First-principles data

Compound, Functional, Remark, BDE(0 K) [eV]
reaction W(CO)5(NH3)(g) → W(CO)5(g) + NH3(g), B2GP-PLYP-D3(BJ)//ωB97X-D3(BJ), not checked against measurements, 1.51